Computed values

Sc2C(10-11) surface (R-3m, no. 166), film thickness 14.1 Å by BEEF-vdW → E_vac − EF 3.1 eV
Ra2IBr7 (P1, no. 1) by hybrid DFT (HSE06) → calculated Eg 2.7 eV
Sb4SSeTe4 (R3m, no. 160), neutral interstitial Se (Se_{i}), 40-atom simulation cell, with respect to the elemental phases by optB86b-vdW (remark: doubtful: it includes the strain energy of another functional's geometry) → formation enthalpy 1.9 eV
Pt3Au (Pmmm, no. 47) by DFT (PBEsol) → calculated Eg 0.0 eV